First-principles data

We ran LAK on r2SCAN geometries on an O atom (bonded to 2 In and 1 Ga; 3.18 Å from the defect) at an O vacancy (charge 0; the missing O was bonded to 1 In and 3 Zn; nearest metals Zn at 1.6 Å, Zn at 1.8 Å, In at 1.9 Å, Zn at 2.5 Å and Ga at 3.3 Å) in amorphous-phase InGaZnO$_4$ (remark: such values missed their lab check; a learned potential made the glass) and found that its quadrupole coupling C_Q of ¹⁷O is 4.35 MHz.
When La substituting for Zr at the 180° domain wall on (100) in ferroelectric orthorhombic (Pca2_1) ZrO$_2$ (with the tetragonal pattern reversed and the polar layers in register, charge -1, defect at (0, 0, 0) of the non-polar parent's cell, one defect per 51 Å² of wall) is calculated with PBEsol on r2SCAN+rVV10 geometries (remark: not checked against measurements; uncorrected for its images' field, which can attract the wall), the binding energy to the wall (positive if they attract) is 0.334 eV and the size of its energy difference between the two domains is 0.001 eV.
When polar orthorhombic (Pca21) Hf$_{0.5}$Zr$_{0.5}$O$_2$ with Ti on 12.5% of the cation sites (zero pressure, one Hf$_{14}$Zr$_{14}$Ti$_4$O$_{64}$ SQS) is calculated with DFT (r2SCAN) (remark: not checked against measurements), the calculated band gap (counting any defect levels) is 3.34 eV.
When slip by 1/3[2-1-10] on (0001) in Be (P63/mmc) is calculated with DFT (r2SCAN) (remark: not checked against measurements), the unstable stacking fault energy (also relaxed sideways) is 857 mJ/m² and the fraction of the slip at the energy's maximum (also relaxed sideways) is 0.3.